With r2SCAN+U, we obtain for Sr3LaAgMn2O9 (P321) (temperature: 300) (remark: without scattering by spins) a r2SCAN+U Boltzmann-transport lattice thermal conductivity κl along the highest-κ direction at 300 K of 2.66 W/(m K), an average κL at 300 K without isotope scattering (r2SCAN+U, phonon BTE) of 2.10 W/(m K), a lattice thermal conductivity along the a axis at 300 K from the Boltzmann transport equation with r2SCAN+U of 1.78 W/(m K), a lattice contribution to the thermal conductivity along b at 300 K (Peierls–Boltzmann equation, r2SCAN with a Hubbard U correction) of 1.78 W/(m K) and a κph ∥ c (300 K, BTE, r2SCAN with Hubbard U) of 2.66 W/(m K).
Calculations on Rb₂Ni₃SbO₈ (P1̄) (temperature: 300) with r2SCAN+U (remark: without scattering by spins) yield a r2SCAN+U Boltzmann-transport lattice thermal conductivity κl along the highest-κ direction at 300 K of 5.33 W/(m K), an average κL at 300 K without isotope scattering (r2SCAN+U, phonon BTE) of 4.26 W/(m K), a lattice thermal conductivity along the a axis at 300 K from the Boltzmann transport equation with r2SCAN+U of 5.30 W/(m K), a lattice contribution to the thermal conductivity along b at 300 K (Peierls–Boltzmann equation, r2SCAN with a Hubbard U correction) of 4.93 W/(m K) and a κph ∥ c (300 K, BTE, r2SCAN with Hubbard U) of 2.86 W/(m K).
Calculations on ordered W₀.₅Mo₀.₅O₂ (Cmmm) (temperature: 300) with r2SCAN+U (remark: without scattering by spins) yield a r2SCAN+U Boltzmann-transport lattice thermal conductivity κl along the highest-κ direction at 300 K of 67.11 W/(m K), an average κL at 300 K without isotope scattering (r2SCAN+U, phonon BTE) of 41.36 W/(m K), a lattice thermal conductivity along the a axis at 300 K from the Boltzmann transport equation with r2SCAN+U of 27.67 W/(m K), a lattice contribution to the thermal conductivity along b at 300 K (Peierls–Boltzmann equation, r2SCAN with a Hubbard U correction) of 25.46 W/(m K) and a κph ∥ c (300 K, BTE, r2SCAN with Hubbard U) of 67.11 W/(m K).
With r2SCAN+U, we obtain for TiTaO₄ (P2₁/c) (temperature: 300) (remark: without scattering by spins) a r2SCAN+U Boltzmann-transport lattice thermal conductivity κl along the highest-κ direction at 300 K of 13.85 W/(m K), an average κL at 300 K without isotope scattering (r2SCAN+U, phonon BTE) of 10.92 W/(m K), a lattice thermal conductivity along the a axis at 300 K from the Boltzmann transport equation with r2SCAN+U of 10.67 W/(m K), a lattice contribution to the thermal conductivity along b at 300 K (Peierls–Boltzmann equation, r2SCAN with a Hubbard U correction) of 10.72 W/(m K) and a κph ∥ c (300 K, BTE, r2SCAN with Hubbard U) of 13.73 W/(m K).
Calculations on ilmenite-type NiMnO₃ (temperature: 300) with r2SCAN+U (remark: without scattering by spins) yield a r2SCAN+U Boltzmann-transport lattice thermal conductivity κl along the highest-κ direction at 300 K of 25.99 W/(m K), an average κL at 300 K without isotope scattering (r2SCAN+U, phonon BTE) of 25.49 W/(m K), a lattice thermal conductivity along the a axis at 300 K from the Boltzmann transport equation with r2SCAN+U of 25.99 W/(m K), a lattice contribution to the thermal conductivity along b at 300 K (Peierls–Boltzmann equation, r2SCAN with a Hubbard U correction) of 25.99 W/(m K) and a κph ∥ c (300 K, BTE, r2SCAN with Hubbard U) of 23.13 W/(m K).
With r2SCAN+U, we obtain for Y₂AlMoO₆ (P2₁/c) (temperature: 300) (remark: without scattering by spins) a r2SCAN+U Boltzmann-transport lattice thermal conductivity κl along the highest-κ direction at 300 K of 6.37 W/(m K), an average κL at 300 K without isotope scattering (r2SCAN+U, phonon BTE) of 6.04 W/(m K), a lattice thermal conductivity along the a axis at 300 K from the Boltzmann transport equation with r2SCAN+U of 6.33 W/(m K), a lattice contribution to the thermal conductivity along b at 300 K (Peierls–Boltzmann equation, r2SCAN with a Hubbard U correction) of 5.79 W/(m K) and a κph ∥ c (300 K, BTE, r2SCAN with Hubbard U) of 5.91 W/(m K).
Calculations on Mg₄VO₅ (R3̄m) (temperature: 300) with r2SCAN+U (remark: without scattering by spins) yield a r2SCAN+U Boltzmann-transport lattice thermal conductivity κl along the highest-κ direction at 300 K of 31.35 W/(m K), an average κL at 300 K without isotope scattering (r2SCAN+U, phonon BTE) of 29.88 W/(m K), a lattice thermal conductivity along the a axis at 300 K from the Boltzmann transport equation with r2SCAN+U of 31.35 W/(m K), a lattice contribution to the thermal conductivity along b at 300 K (Peierls–Boltzmann equation, r2SCAN with a Hubbard U correction) of 31.35 W/(m K) and a κph ∥ c (300 K, BTE, r2SCAN with Hubbard U) of 19.20 W/(m K).
With r2SCAN+U, we obtain for FeAl(BO3)2 (R-3) (temperature: 300, grain: 20) (remark: without scattering by spins) a r2SCAN+U Boltzmann-transport lattice thermal conductivity κl along the highest-κ direction at 300 K of 22.10 W/(m K), an average κL at 300 K without isotope scattering (r2SCAN+U, phonon BTE) of 21.34 W/(m K), a lattice thermal conductivity along the a axis at 300 K from the Boltzmann transport equation with r2SCAN+U of 22.10 W/(m K), a lattice contribution to the thermal conductivity along b at 300 K (Peierls–Boltzmann equation, r2SCAN with a Hubbard U correction) of 22.10 W/(m K) and a κph ∥ c (300 K, BTE, r2SCAN with Hubbard U) of 18.98 W/(m K).